{"formula": "amorphous indium-gallium oxide (1:2 In:Ga)", "case": "Ga atom (bonded to 4 O; to 5 O without the defect; 2.02 Å from the defect) at an O vacancy (charge +2; the missing O was bonded to 1 In and 2 Ga; nearest metals Ga at 2.0 Å, Ga at 2.3 Å, In at 2.5 Å, Ga at 2.9 Å and Ga at 3.1 Å)", "xc": "DFT-r2SCAN", "remark": "not checked against measurements; a learned potential made the glass; without the cell's charged background, about 0.2 eV higher per unit of positive charge; with the core hole its sign may differ", "initial-state Ga 1s binding-energy shift (relative to its element's mean in the defect-free film) [eV]": 0.52, "initial-state Ga 1s binding-energy shift (relative to the same atom without the defect) [eV]": 0.41}